## Cu4HfGeO8 (space group C2/m)
PBEsol results
theoretical band gap: 0.00 eV

## SnPt3S8 (space group P-3m1), in the SnPt3Se8 lattice
HSE06+D3(BJ) results
theoretical band gap: 1.08 eV

## ordered SnSTe0.5Se0.5 (space group Pmc21)
vdW-DF-C09 results
theoretical band gap: 0.00 eV

## LiSc2BiO6 (space group R3), biaxially strained by -2.25% in the (0001) plane
HISS results
theoretical band gap: 4.86 eV

## C7H8N4Te (space group P21), biaxially strained by -3% in the (010) plane
HSE06+D3 results
theoretical band gap: 2.37 eV

## Ba2SrTi3O9 (space group Amm2), biaxially strained by -4.5% in the (010) plane
LDA results
theoretical band gap: 1.85 eV

## Hf2TiCrN4 (space group P2/m)
PBEsol+DMFT results
theoretical band gap: 0.00 eV

## WMo2ReS8, sheet, -1% uniaxial strain along a shortest lattice vector
PBEsol results
theoretical band gap: 0.00 eV